crystal	symmetry	system	functional	remark	result
La6P5S	C2/m	-	PBEsol	-	volume 26 Å³ per atom
Si4CGe3	Pmm2	neutral vacancy on the silicon sublattice (next to 4 Ge), 32-atom simulation cell	r2SCAN	-	mean outward shift of the defect site's first shell of neighbours -0.301 Å; largest shift of a host atom 0.416 Å
TaTe2	R3m	-	r²SCAN+rVV10	-	density of states within about 0.2 eV of the Fermi level 0.858 states/eV per atom; mean Fermi velocity 2.771 10⁵ m/s
MoCoNi2Si5	I-4m2	neutral Ni-on-Co antisite, 45-atom cell, from the pure elements	r2SCAN	-	formation energy 0.1 eV
FeSb2O6	P4_2/mnm	neutral vacancy on the iron sublattice, supercell size: 36 atoms, reference: pure elements	r2SCAN	doubtful	formation energy 2.8 eV
Mo7Ag	C2/m	lithium incorporated on the silver sublattice, 1 of 4 replaced	PET-MAD-S 1.6 (machine-learned potential)	-	substitution energy -1.0 eV
Sn4Ge3Si9	Pm	-	optB86b-vdW	-	calculated gap between filled and empty levels 0.051 eV
LaPt4CuGa2	R-3m	zinc incorporated on the gallium sublattice, 1 of 8 replaced	HISS	-	density of states within about 0.4 eV of the Fermi level 0.326 states/eV per atom
ScInTe2	R3m	Bi substituting for Te (site 1 of 2), 1 in 14	r2SCAN	-	lattice constant a 4.205 Å; lattice constant c 24.33 Å; mean distance from the doped site to its 3 nearest neighbours 3.032 Å; change in volume per atom -0.287 %
NaLiTe	P4/nmm	(100) surface, 13.4 Å film	WC	-	electron affinity 2.6 eV
AuAg12Sn6	R-3	-	BEEF-vdW	-	density of states within about 0.4 eV of the Fermi level 0.313 states/eV per atom
Mg3HfTiMnN6	C2	-	PBEsol	-	shear modulus (Hill average) 149.2 GPa; Young's modulus (Hill average) 360.5 GPa; highest zone-centre vibration of the computed cell 701.8 cm⁻¹; largest spin moment on one atom 2.674 μB; energy of mixing from Mg3HfTi2N6 and Mg3HfMn2N6 in the C2/m structure 7.092 meV/atom; Poisson's ratio (Hill average) 0.208
ScTaFe4	F-43m	neutral N interstitial, 24-atom cell	r2SCAN	-	largest shift of a host atom 0.413 Å
Ba4Sr2Ca3(010) slab	C2/m	d_slab = 4.7 Å	HISS	-	calculated band gap 0.0 eV
WMoGe4(110) slab	P4/mmm	d_slab = 9.3 Å	HSE06	-	work function 4.3 eV
WMo2Co2(110) slab	I4mm	d_slab = 8.8 Å	mBEEF	doubtful	work function 4.9 eV